Simulation summary

Task: estimate the r²SCAN result for Sn at the Σ3 (112)[1-10] symmetric tilt grain boundary (coherent twin) in bcc W (1.36 solute atoms per nm²) (remark: this method missed its lab check).
Answer: min. E_seg, E(most stable segregation site) − E(most stable site in bulk W) -0.46 eV